Within r2SCAN+rVV10, a film of cubic Nb(100) on tetragonal SrWO4(001) is found to have a minimum atom–atom distance between film and substrate of 1.96 angstrom and an interface dipole barrier of 0.423 eV.
Within r2SCAN+rVV10, a film of rhombohedral B6O(0001) on monoclinic InNbO4(010) is found to have a separation work of 3.33 J m⁻², a minimum atom–atom distance between film and substrate of 1.41 angstrom and an interface dipole barrier of 1.15 eV.
Within r2SCAN+rVV10 with HSE06 band edges, Fm-3m BaF2(110) on Ia-3 Lu2O3(110) is found to have a valence band step from Lu2O3 to BaF2 of -3.14 eV and a conduction band step from Lu2O3 to BaF2 of -0.0165 eV.
the cubic Cr(100)/hexagonal BeO(10-10) interface was studied in r2SCAN+rVV10 with HSE06 band edges (remark: this method failed a lab check: a barrier's change between two metals on one substrate), where its φBn equals 4.51 eV and its φBp equals 5.08 eV.
the HgxZn1−xS (x = 0.4375)/Zn0.5Cd0.125Mg0.375S0.875Te0.125 heterojunction, pseudomorphic on GaAs(001) was studied in HSE06+SOC, where its conduction band step from Hg0.4375Zn0.5625S to Zn0.5Cd0.125Mg0.375S0.875Te0.125 equals 1.04 eV, its valence band step from Zn0.5Cd0.125Mg0.375S0.875Te0.125 to Hg0.4375Zn0.5625S equals 0.0280 eV, its calculated bandgap of Hg0.4375Zn0.5625S equals 1.71 eV and its calculated bandgap of Zn0.5Cd0.125Mg0.375S0.875Te0.125 equals 2.78 eV.
Within r2SCAN+rVV10, a film of trigonal Si3N4(10-10) on orthorhombic Sb2S3(100) is found to have a separation work of 1.10 J m⁻², a minimum atom–atom distance between film and substrate of 2.04 angstrom and an interface dipole barrier of 0.396 eV.
Within r2SCAN+rVV10, F-43m BeSe(100) on Fm-3m CaO(100) is found to have a separation work of 1.32 J m⁻², a minimum atom–atom distance between film and substrate of 1.54 angstrom and an interface dipole barrier of 3.20 eV.
the monoclinic LaNbO4(010)/monoclinic Lu2WO6(100) interface was studied in r2SCAN+rVV10 with HSE06 band edges, where its valence band step from Lu2WO6 to LaNbO4 equals 0.210 eV and its conduction band step from Lu2WO6 to LaNbO4 equals 0.729 eV.
Within r2SCAN+rVV10, the BiOCl/BiOBr vdW heterojunction is found to have an adhesion energy of 11.1 meV Å⁻², a van der Waals gap of 3.33 angstrom and an interfacial dipole step ΔV of -0.120 eV.
a film of cubic IrAs3(100) on cubic NaCl(100) was studied in r2SCAN+rVV10, where its separation work equals 0.187 J m⁻², its minimum atom–atom distance between film and substrate equals 3.06 angstrom and its interface dipole barrier equals 0.292 eV.
Within r2SCAN+rVV10, a film of cubic ScPt3(100) on hexagonal LiO(10-10), fit 3 is found to have a minimum atom–atom distance between film and substrate of 1.96 angstrom and an interface dipole barrier of 2.92 eV.
Within r2SCAN+rVV10, a film of trigonal HfSe2(0001) on rhombohedral BaTiF6(11-20) is found to have a separation work of 0.208 J m⁻², a minimum atom–atom distance between film and substrate of 2.95 angstrom and an interface dipole barrier of -0.0981 eV.